HSE06 on r²SCAN geometries run on amorphous-phase InGaZnO4, In atom (neighbours O at 2.04, 2.17, 2.18, 2.25, 2.32 and 2.56 Å; nearest metal Zn at 3.12 Å; 5.46 Å from the defect) at an O vacancy (charge +1; the missing O was bonded to 1 Ga and 2 Zn; nearest metals Ga at 1.7 Å, Zn at 2.1 Å, Zn at 2.4 Å, Ga at 3.2 Å and Ga at 3.4 Å) (remark: a learned potential made the glass; it may ionize in a larger cell; this form is never the stable one in HSE06) finished: l = 0 component of the spin population in the atom's PAW augmentation sphere = 0.002 electrons, p-projected spin density integrated over the atomic PAW sphere = 0.001 electrons, spin-up minus spin-down d occupation in the atom's PAW sphere = 0.000 electrons
HSE06 on r²SCAN geometries run on amorphous Ga2O3, O atom (bonded to 3 Ga at 1.87 to 1.93 Å) (the higher in coupling of 2 such), defect-free, quenched sample 4 (remark: such values missed their lab check; a learned potential made the glass) finished: electric quadrupole coupling constant C_Q of the O-17 nucleus = 4.79 MHz
PBEsol ΔSCF on r²SCAN+rVV10 geometries run on bare (111)-oriented copper surface, surface Cu atom (bonded to 9 Cu, and to Cl of the adsorbate; 0.1 Å above the adsorbate-free surface's top heavy atom; one of 2 alike) beside intact adsorbed MoO2Cl2, coverage 1.14 per nm² (remark: its lab check passed, but had no case like this; partly dissociated, with a bond stretched by over 18%; at best metastable, as a reacted form is lower) finished: Cu 2p3/2 XPS peak position on a Fermi-referenced binding-energy scale calibrated with one measured line = 932.55 eV, Cu 2p3/2 binding energy shift relative to the substrate peak = -0.26 eV
r²SCAN+rVV10 run on a-Si3N4 with coverages of 4.3 nm⁻² for F and 4.3 nm⁻² for NH, etch step (*N)3SiF + HCl(g) → (*N)2SiClF + *NH (HCl breaking the Si-N back bond), at the Si that starts bonded to F at 1.58, N at 1.73, N at 1.77 and N at 1.80 Å, whose 1.77 Å bond breaks, 1.16 nm² cell (remark: one patch of a glass that a learned potential made; one site of one small amorphous model; the surface is metastable, as it has a lower form) finished: ZPE correction to the reactant adsorption energy = 0.05 eV
RPBE//rev-vdW-DF2 run on reaction TiCl* → Ti* + Cl* on Si-terminated C54-TiSi2(111) (remark: this method puts whole depositions too far uphill) finished: ΔE_rxn (species adsorbed separately) = 1.23 eV
r²SCAN+rVV10 run on single Mo adatom on suspended graphene containing a triple vacancy (remark: this method missed its lab check) finished: maximum binding energy over all sites, relative to the free atom (positive = bound) = 7.75 eV, formation energy at the most stable site, referenced to bulk Mo = -1.76 eV, energy at the most stable site relative to an adatom on the pristine sheet = -7.46 eV
CCSD(T)//ωB97X-D3(BJ) run on the gas-phase ion-pair formation e⁻ + Si(vinyl)F → SiF⁺ + C2H3⁻ + e⁻ (remark: not checked against measurements) finished: 0 K thermochemical limit for the reaction = 10.35 eV
LAK + Boltzmann transport with a constant mean free path run on HfNi4P2 [P42/mnm], r2SCAN structure (remark: not checked against measurements) finished: three-axis average of the transverse orbital MR at a field-mean free path product of 100 T nm = 1.8 %, three-axis average of the transverse orbital MR at a field-mean free path product of 1000 T nm = 42 %, ordinary (orbital) longitudinal magnetoresistance averaged over three axes at a field–mean-free-path product of 100 T nm = 0.58 %, ordinary (orbital) longitudinal magnetoresistance averaged over three axes at a field–mean-free-path product of 1000 T nm = 11 %
optB88-vdW//rev-vdW-DF2 run on CH3CH2CH2CH2 adsorbate on NbSi2(10-12), Si-terminated (remark: the same calculation in rev-vdW-DF2 missed its lab check) finished: formation energy relative to CH4(g) and H2(g) = 1.65 eV
PBE0-D3(BJ)/SMD//B3LYP-D4 run on the aqueous reaction NH3 + SiH(SiH3)3 → Si(NH2)(SiH3)3 + H2, undissociated molecules at 1 mol/L in pure water, no explicit solvent (remark: checked against only a few measurements) finished: free-energy change ΔG from reactants to products at 25 °C = 4.0 kJ mol⁻¹
scalar-relativistic Hartree-Fock run on an isolated pair of neutral Ne and Ba atoms, lowest electronic state found, classical scattering by the repulsive part of the potential, by centre-of-mass energy (remark: not checked against measurements; the basis may hold a barely bound electron too tightly) finished: transport cross section at 3000 eV = 0.501 Å²
r2SCAN meta-GGA run on cubic zirconium nitride [Fm-3m], vacancy-mediated Mo diffusion, on Zr's site, paired with a vacancy of Zr (remark: not checked against measurements; activation energies built on it missed their lab check) finished: migration energy for three-dimensional diffusion = 3.93 eV, E_saddle,max (solute hops) − E_min (solute–vacancy pair) = 3.93 eV